| compound | symmetry | case | functional | result |
|---|---|---|---|---|
| CuMnOSe | P2/c | - | r²SCAN+rVV10 | density 5.27 g/cm³; energy above competing phases 127 meV/atom; cohesive energy 4.29 eV/atom; states at Fermi level 0.28 per eV per atom |
| CaAlO2 | P1 | - | DFT (r2SCAN) | volume 12.7 Å³ per atom |
| LuCuGe | P63mc | no spin | r²SCAN+rVV10 | calculated band gap 0.00 eV |
| Zn4Mn4Ba3As4Te5 | I-4m2, #119 | - | r²SCAN+rVV10 | formation energy -0.85 eV per atom |
| In7Ge3 | P-3m1 | - | DFT-PBEsol | density 6.57 g/cm³; states at Fermi level 0.31 per eV per atom |
| Ba4As2Te | I-42d, #122 | - | r²SCAN+rVV10 | bulk modulus 33 GPa |
| ZnCr2N | P6_3/mmc, #194 | - | DFT (r2SCAN) | shear modulus 104 GPa; Young's modulus 249 GPa |
| SnZnAg2S3 | Ama2, #40 | - | PET-MAD, harmonic, on a structure that the potential relaxed and DFT didn't | lowest optical phonon at Γ (negative if imaginary) by a learned potential -39 cm⁻¹; highest phonon at Γ without the LO shift by a learned potential 332 cm⁻¹; lowest phonon among the waves that double the cell (negative if imaginary) by a learned potential -40 cm⁻¹; most imaginary phonon (negative, or 0 if there is none) by a learned potential -40 cm⁻¹; top of the phonon spectrum by a learned potential 334 cm⁻¹ |